DFT results

According to r2SCAN meta-GGA, Ca3In2O6 (I4/mmm) (under 12 GPa pressure) has a volume strain εV of -8.348 %. According to r2SCAN meta-GGA, Ba6Ni5O15 (R32) (under 6 GPa pressure) has a volume strain εV of -4.825 %. At the r2SCAN+D3(BJ) level, Sc3TeS2 (P-3m1) (under 1 GPa pressure) shows a volume strain εV of -1.766 %. According to r2SCAN meta-GGA, AuAg6 (R-3m) (under 10 GPa pressure) has a volume strain εV of -7.281 %. At the HSE06 hybrid DFT level, Zr3GeO8 (I-42m) (under 4.5 GPa pressure) shows a volume strain εV of -1.944 %. At the r2SCAN meta-GGA level, Co2Cu3In5 (P3m1) (under 4 GPa pressure) shows a volume strain εV of -5.073 %. At the r2SCAN meta-GGA level, Zr2CuAsP (P3m1) (under 7.5 GPa pressure) (remark: doubtful: the cell may not be fully relaxed) shows a volume strain εV of -4.985 %. At the r2SCAN meta-GGA level, ordered SrHf0.5Ti0.5Se3 (P4mm) (under 1 GPa pressure) shows a volume strain εV of -1.987 %.